Calculated properties

## gas-phase reaction Al(CH3)3 + Si(OH)(CH3)(OSiH3)2 → Al(OSi(CH3)(OSiH3)2)(CH3)2 + CH4, second reactant: a molecular model of a silanol beside a methyl; surface modeled: a low-k organosilicate
ωB97X-D3(BJ) results
Al-C distance (reacting bond in the first reactant): 1.96 Å
Al-C Mayer bond order (reacting bond in the first reactant): 1.05
Hirshfeld charge on the Al in the first reactant: 0.59 e
H-O distance (reacting bond in the second reactant): 0.96 Å
H-O Mayer bond order (reacting bond in the second reactant): 0.93

## gaseous AlMe2(NSi2H6)⁺, doublet, cation of: (disilylamido)dimethylaluminium
ωB97X-D3(BJ) results
Al-C distance (center to ligand): 1.925 Å
Al-N distance: 1.915 Å
C-Al-C angle: 141 degrees
C-Al-N angle: 109 degrees

## transition structure for the gas-phase addition of Al(CH3)3 to the NHSiH2NHSiH2 ring to form Al(NHSiH2NHSiH2CH3)(CH3)2, singlet path; second reactant: a molecular model of a silazane ring of two Si; surface modeled: silicon nitride
ωB97X-D3(BJ) results
Al-C distance (breaking bond): 2.09 Å
Al-C Mayer bond order (breaking bond): 0.64
Si-N distance (breaking bond): 1.91 Å
Si-N Mayer bond order (breaking bond): 0.71
Al-N distance (forming bond): 1.93 Å
Al-N Mayer bond order (forming bond): 0.61

## the transition state of the gas-phase reaction Al(CH3)3 + Si(OH)(CH3)(OSiH3)2 → Al(OSi(CH3)(OSiH3)2)(CH3)2 + CH4, singlet path; second reactant: a molecular model of a silanol beside a methyl; surface modeled: a low-k organosilicate
ωB97X-D3(BJ) results
Al-C distance (breaking bond): 2.11 Å
Al-C Mayer bond order (breaking bond): 0.73
H-O distance (breaking bond): 1.14 Å
H-O Mayer bond order (breaking bond): 0.49
Al-O distance (forming bond): 1.91 Å
Al-O Mayer bond order (forming bond): 0.55

## reactant complex of the gas-phase ligand exchange Ir(EtCp)(chd) + AlH3 → IrH(chd) + AlH2(EtCp), singlet; chd: 1,3-cyclohexadiene
ωB97X-D3(BJ) results
Al-C distance (bond that the reaction forms): 2.89 Å
Al-C Mayer bond order (bond that the reaction forms): 0.17

## the product complex of the gas-phase reaction Al(CH3)3 + SiH(NH2)3 → AlH(CH3)2 + Si(CH3)(NH2)3, singlet; second reactant: a molecular model of a hydride on nitride; surface modeled: silicon nitride
ωB97X-D3(BJ) results
Al-C distance (bond that the reaction breaks): 3.65 Å
Al-C Mayer bond order (bond that the reaction breaks): 0.00
Si-H distance (bond that the reaction breaks): 3.14 Å
Si-H Mayer bond order (bond that the reaction breaks): 0.03
Al-H distance (bond that the reaction forms): 1.62 Å
Al-H Mayer bond order (bond that the reaction forms): 0.89

## gaseous Al(acac)(CH3)2, acac: acetylacetonate
PBE0-D3(BJ) results
Al-C distance (centre to ligand): 1.955 Å
Al-O distance (centre to ligand): 1.846 Å
intrinsic atomic orbital charge on the central Al: 1.25 e
Bader charge on the central Al: 2.42 e

## gaseous AlEt3(SMe2)
PBE0-D3(BJ) results
Al-C distance (centre to ligand): 1.986 Å
Al-S distance (centre to ligand): 2.510 Å
intrinsic atomic orbital charge on the central Al: 0.92 e
Bader charge on the central Al: 2.30 e

## product complex of the gas-phase ligand exchange Ru(C2H5)Cp(CO)2 + AlH3 → RuHCp(CO)2 + AlH2(C2H5), singlet
ωB97X-D3(BJ) results
Al-C distance (bond that the reaction forms): 1.97 Å
Al-C Mayer bond order (bond that the reaction forms): 1.00

## protonolysis reaction Al(CH3)2Cl(g) + HCOOH(g) → Al(HCOO)(CH3)Cl(g) + CH4(g)
ωB97X-D3(BJ) results
Al-C distance (reacting bond in the first reactant): 1.94 Å
Al-C Mayer bond order (reacting bond in the first reactant): 1.10
Hirshfeld charge on the Al in the first reactant: 0.58 e
H-O distance (reacting bond in the second reactant): 0.97 Å
H-O Mayer bond order (reacting bond in the second reactant): 0.95

## the gas-phase reaction Al(CH3)3 + SiH(NH2)3 → AlH(CH3)2 + Si(CH3)(NH2)3, second reactant: a molecular model of a hydride on nitride; surface modeled: silicon nitride
ωB97X-D3(BJ) results
Al-C distance (reacting bond in the first reactant): 1.96 Å
Al-C Mayer bond order (reacting bond in the first reactant): 1.05
Hirshfeld charge on the Al in the first reactant: 0.59 e
Si-H distance (reacting bond in the second reactant): 1.49 Å
Si-H Mayer bond order (reacting bond in the second reactant): 0.95
Hirshfeld charge on the Si in the second reactant: 0.42 e

## gaseous AlMe(NH2)⁻, singlet, anion of: amido(methyl)aluminium
ωB97X-D3(BJ) results
Al-C distance: 2.053 Å
Al-N distance: 1.853 Å
C-Al-N angle: 98 degrees

## transition state of the gas-phase ligand exchange Ir(C2H4)2Cp + AlH3 → IrH(C2H4)2 + AlH2Cp, singlet path, step 1 of 2
ωB97X-D3(BJ) results
Al-C distance (bond that the reaction forms): 2.35 Å
Al-C Mayer bond order (bond that the reaction forms): 0.40

## transition state of the gas-phase ligand exchange Mo(CH2CHCH2)Cp(CO)2 + AlCl3 → MoCpCl(CO)2 + Al(CH2CHCH2)Cl2, singlet path, step 1 of 2
ωB97X-D3(BJ) results
Al-C distance (bond that the reaction forms): 2.00 Å
Al-C Mayer bond order (bond that the reaction forms): 0.86

## gaseous AlMe(OSiH3)⁻, singlet, anion of: methyl(siloxo)aluminium
ωB97X-D3(BJ) results
Al-C distance: 2.055 Å
Al-O distance: 1.813 Å
C-Al-O angle: 98 degrees

## gaseous [AlMe2(NEtMe)]2
PBE0-D3(BJ) results
Al-C distance (centre to ligand): 1.966 Å
shortest Al-N distance (centre to ligand): 1.972 Å
longest Al-N distance (centre to ligand): 1.977 Å
intrinsic atomic orbital charge on the central Al: 1.08 e
Bader charge on the central Al: 2.38 e
distance between the two central atoms: 2.783 Å

## intermediate in the gas-phase exchange of ligands between Al(CH3)2Cl and AlI3 to give Al(CH3)ClI and Al(CH3)I2, singlet, with both the old and the new bonds
ωB97X-D3(BJ) results
Al-C distance (bond that the reaction forms): 2.07 Å
Al-C Mayer bond order (bond that the reaction forms): 0.73

## intermediate of the gas-phase ligand exchange MoCp(CO)2(NO) + AlCl3 → MoCl(CO)2(NO) + AlCpCl2, singlet, with both the old and the new bonds
ωB97X-D3(BJ) results
Al-C distance (bond that the reaction forms): 1.99 Å
Al-C Mayer bond order (bond that the reaction forms): 1.05

## the gas-phase ligand exchange Al(C2H5)3 + Si2H6 → AlH(C2H5)2 + CH3CH2SiH2SiH3
ωB97X-D3(BJ) results
Al-C distance (reacting bond in the first reactant): 1.96 Å
Al-C Mayer bond order (reacting bond in the first reactant): 1.03
Hirshfeld charge on the Al in the first reactant: 0.57 e
Si-H distance (reacting bond in the second reactant): 1.49 Å
Si-H Mayer bond order (reacting bond in the second reactant): 0.95
Hirshfeld charge on the Si at the reaction site in the second reactant: 0.2 e

## Al(CH3)3 + H2O2 → Al(CH3)2(OOH) + CH4 TS (protolysis, gas phase), singlet path
ωB97X-D3(BJ) results
Al-C distance (breaking bond): 2.12 Å
Al-C Mayer bond order (breaking bond): 0.69
H-O distance (breaking bond): 1.17 Å
H-O Mayer bond order (breaking bond): 0.51
Al-O distance (forming bond): 1.96 Å
Al-O Mayer bond order (forming bond): 0.52

## transition state of the gas-phase ligand exchange Ru(dmpd)2 + AlH3 → RuH(dmpd) + AlH2(dmpd), singlet path, step 1 of 2; dmpd: 2,4-dimethylpentadienyl
ωB97X-D3(BJ) results
Al-C distance (bond that the reaction forms): 2.11 Å
Al-C Mayer bond order (bond that the reaction forms): 0.67

## gaseous AlMe3(thf), name: trimethyl(tetrahydrofuran)aluminium
ωB97X-D3(BJ) results
Al-C distance (center to ligand): 1.982 Å
Al-O distance: 1.988 Å
smallest C-Al-C angle: 117 degrees
largest C-Al-C angle: 118 degrees
smallest C-Al-O angle: 100 degrees
largest C-Al-O angle: 101 degrees

## gaseous AlMe2(OMe)⁻, doublet, anion of: methoxodimethylaluminium
ωB97X-D3(BJ) results
remark: the ion is at best metastable
Al-C distance (center to ligand): 1.999 Å
Al-O distance: 1.775 Å
C-Al-C angle: 113 degrees
smallest C-Al-O angle: 107 degrees
largest C-Al-O angle: 110 degrees

## gaseous AlMe(NCO)⁻, singlet, anion of: (isocyanato)(methyl)aluminium
ωB97X-D3(BJ) results
Al-C distance (center to ligand): 2.035 Å
Al-N distance: 1.930 Å
C-Al-N angle: 95 degrees